{"formula": "Fe2GaC", "sg": "C2/m", "xc": "r2SCAN", "remark": "not the ground state; without LO-TO splitting", "maximum zone-center phonon frequency (no LO-TO splitting) [cm^-1]": 624}
{"formula": "AsGa2In3P4", "sg": "Imm2, #44", "case": "(001) in-plane biaxial strain of -1.5%", "xc": "HSE06", "remark": "without LO-TO splitting", "maximum zone-center phonon frequency (no LO-TO splitting) [cm^-1]": 365}